DFT results

CH$_2$CO/Rh(111) | detailed balance with unit sticking on RPBE//rev-vdW-DF2 (remark: the same calculation in rev-vdW-DF2 missed its lab check on binding energies) | lg(k$_{des}$/s⁻¹) at T = 200 °C: 9.9 | lg(k$_{des}$/s⁻¹) at T = 300 °C: 11.2 | lg(k$_{des}$/s⁻¹) at T = 400 °C: 12.1